the formation of 2 O* from surface-bound O<sub>2</sub> on the (111) facet of Rh with CH<sub>2</sub>CHCH<sub>2</sub> already adsorbed at an areal density of 3.0 nm⁻² (surface cell area 1.01 nm²) was studied in RPBE//rev-vdW-DF2 (remark: not checked against measurements), where its ΔE<sub>r</sub> (each adsorbed species calculated separately) equals -2.35 eV. Within rev-vdW-DF2//r2SCAN+rVV10, the reaction H* + H* → H2(g) (recombinative desorption) at the two atoms of one dimer (Si-H and Si-H) on Si(001)-(2×1):H with one Ga atom at the nearest non-bonded equivalent top-layer site to the reaction site (Ga without H, 2.36 nm² supercell) (remark: not checked against measurements) is found to have an E<sub>rxn</sub> to fully separated products of 1.91 eV, a surface reaction energy excluding product desorption of 1.85 eV and a ΔE<sub>des</sub> of the gaseous product of 0.06 eV. The reaction C4H10O3P* + H2O → BuPO3H2 + OH* at a full inhibitor layer of butylphosphonic acid (bound by BuPO3H2 + OH* → PC4H10O3* + H2O; 3.4 per nm²) on amorphous SiO<sub>2</sub> with 4.1 OH/nm² (1.45 nm² supercell) was studied in HSE06-D3(BJ)//r2SCAN+rVV10 (remark: r2SCAN+rVV10 missed its lab check on layers' densities and losses; one patch of a glass that a learned potential made; the slab has a lower form), where its reaction energy before product desorption, relative to the separated reactants equals -0.44 eV, its reaction energy from the separated reactants to the separated products equals 0.74 eV and its gaseous product desorption energy equals 1.17 eV. Within optB88-vdW//r2SCAN+rVV10, the reaction [C2H5S]* + Hf(NMe2)4 → NMe2* + [C2H5S]Hf(NMe2)3 (Hf(NMe2)4 = tetrakis(dimethylamido)hafnium) at a full inhibitor layer of ethanethiol (bound by EtSH → C2H5S* + ½ H2; 6.1 per nm²) on Cu (111), bare (1.48 nm² supercell) (remark: not checked against measurements; a surface atom is drawn up, over an unknown barrier) is found to have a reaction energy before product desorption, relative to the separated reactants of 0.96 eV and a reaction energy from the separated reactants to the separated products of 1.52 eV.